CH3N(C)CH2CH(CH3)O* → CH3N(C)CH2CH(CH2)O* + H* on Ni(111)
functional: RPBE//rev-vdW-DF2
activation barrier from the adsorbed reactant: 1.49 eV

gas-phase reaction Al(CH3)ClF → AlF + CH3Cl
functional: CCSD(T)//PBE0-D3(BJ)
remark: not checked against measurements
reaction enthalpy at 298 K: 284.3 kJ/mol

oxygen vacancy near the a-SiO2/a-InGaZnO4 interface (model 2), 0.5 Å into the amorphous SiO2 from interface 2, at a site bonded to 1 Si + 2 Zn, Fermi level at the VBM of amorphous InGaZnO4, against O2 molecules
functional: r²SCAN
remark: one site in one model; not checked against measurements
formation energy (charge +1): 3.63 eV

CsCl-type RuSi(110) / 4 atomic planes of hcp Ru(0001) / CsCl-type RuSi(110) junction, listed from the bottom up, matched at 8:15:8 surface cells, strained by up to 1.1%, close-packed rows parallel
functional: r²SCAN
remark: this method missed its lab check; an idealized interface
work of adhesion (between the Ru and the upper RuSi): 4.02 J/m²

gas-phase reaction AlF3(AsH3) → AlF3 + AsH3
functional: r²SCAN-D4//PBE0-D3(BJ)
remark: this method missed its lab check
bond dissociation enthalpy at 298 K: 69.5 kJ/mol

gas-phase reaction SnMe3(OSiMe3) → SnMe3 + OSiMe3
functional: CCSD(T)//PBE0-D3(BJ)
remark: not checked against measurements
bond dissociation enthalpy at 298 K: 433.8 kJ/mol

cyclo[CH2CH2CH2CHCHCH] ring on Si-terminated WSi2(112) (tetragonal phase)
functional: rev-vdW-DF2
net Bader charge on the adsorbate: -0.57 e
work function change on adsorption (one adsorbate per 1.24 nm²): -0.31 eV
highest harmonic wavenumber of the adsorbate: 3064 cm-1

MgO (space group Fm-3m), B on Mg's site, charge -1, B relaxed off the site, no free-carrier scattering
functional: r²SCAN + T-matrix and Boltzmann transport
remark: this method missed its lab check on dopants that give free carriers; the defect's scattering is probably a little low
lattice thermal conductivity at 300 K (1e17 defects/cm³): 53.7 W/(m K)
lattice thermal conductivity at 300 K (1e18 defects/cm³): 53.4 W/(m K)
lattice thermal conductivity at 300 K (1e19 defects/cm³): 50.4 W/(m K)
lattice thermal conductivity at 300 K (1e20 defects/cm³): 36.2 W/(m K)
lattice thermal conductivity at 300 K (1e21 defects/cm³): 15.6 W/(m K)

hydrogen-free a-SiOC containing 9 at.% carbon (Si42C10O64 cell), reaction Si-C + H2O → Si-OH + H-C of one molecule with one Si-C bond, at one 1.89 Å bond picked as typical, with the attacked Si bonded to 3 O and 1 C, and the leaving C to 4 Si at angles of 107°, 114° and 117° to the bond, at the transition state
functional: r²SCAN+rVV10
remark: the glass is a bond-switching model
imaginary wavenumber with the rest of the glass held still: 953 cm-1
distance from the attacked Si to the leaving C: 2.31 Å
distance from the attacked Si to the molecule's O: 1.87 Å
distance from the molecule's O to the transferred H: 1.27 Å
distance from the leaving C to the transferred H: 1.32 Å

pristine TiN(100), reaction Ru(EtCp)2 → Ru(EtCp)* + EtCp* (Ru(EtCp)2 = bis(ethylcyclopentadienyl)ruthenium), 1.16 nm² cell
functional: RPBE//r²SCAN+rVV10
remark: r2SCAN+rVV10 missed its lab check on barriers; a structure isn't fully relaxed; its electronic state is in doubt
activation barrier (from the adsorbed state): 2.44 eV

MoOCl4* → MoCl4* + O* on Mo(110) precovered with 5.3 H/nm², 1.12 nm² cell
functional: harmonic transition-state theory on optB88-vdW//rev-vdW-DF2
remark: the same calculation in rev-vdW-DF2 missed its lab check on clean surfaces' barriers; an adsorbed state may be short-lived; it may split as it lands; the saddle has no imaginary mode on a rigid slab; may be too fast, as any rise to the separated fragments isn't counted
log10 of the forward rate constant in s⁻¹ (200 °C): 12.5
log10 of the forward rate constant in s⁻¹ (300 °C): 12.5
log10 of the forward rate constant in s⁻¹ (400 °C): 12.5

quartz (silica) (space group P3_221, No. 154), P on the Si site next to a vacant O site, net spin 1 μB at charge +2 and 0 μB at charge +1, in a metastable form at charge +1
functional: HSE
remark: such values missed their lab check
emission width at 0 K (electron capture at charge +2): 0.84 eV

W/1H-WS2 monolayer with one upper-face S monovacancy (one W atom, no substrate), where it lands from below
functional: r²SCAN+rVV10
Bader charge of W: 0.98 e
Hirshfeld moment of W: 0.00 μB
net spin moment: 0 μB
shortest W-S distance: 2.28 Å
shortest W-W distance: 2.35 Å

the reaction H2* → 2 H* on Mo/Si-terminated tetragonal MoSi2(110)
functional: optB88-vdW//rev-vdW-DF2
remark: not checked against measurements
reaction energy (each species adsorbed separately): 0.10 eV

Si-Ge bond breaking by HF(aq) in SiGe modeled as a SiHF2-GeH3 cluster, 3 further explicit waters, etchant at 1 mol/L, associative path
functional: r²SCAN-D4/SMD//B3LYP-D4
remark: this method missed its lab check; in ωB97M-V/SMD it lies below a neighboring minimum, so is no barrier from that side
Gibbs energy of the first transition state relative to the separated reactants (Si-F forms and H transfer, 25 °C): 24.0 kJ/mol

(0001) surface of wurtzite CoO bearing 5.7 bridging OH groups per square nanometre, representing cobalt native oxide, reaction Ru(EtCp)2 → C14H17Ru* + H* (by C-H scission, and then H2O leaves to the gas; Ru(EtCp)2 = bis(ethylcyclopentadienyl)ruthenium) at a full inhibitor layer of aniline (bound by aniline + OH* → C6H6N* + H2O; 3.6 per nm²), less one molecule per cell,, 1.40 nm² cell, gas at 10 Pa
functional: transition-state theory on rev-vdW-DF2//r²SCAN+rVV10
remark: not checked against measurements; other bonds change too; the reference layer relaxed to a lower form; this method nearly closes the oxide's gap; with estimated vibrations
Arrhenius activation energy of desorption of the gaseous product (250 °C): 0.93 eV
log10 of the rate constant of desorption of the gaseous product in s⁻¹ (250 °C): 8.1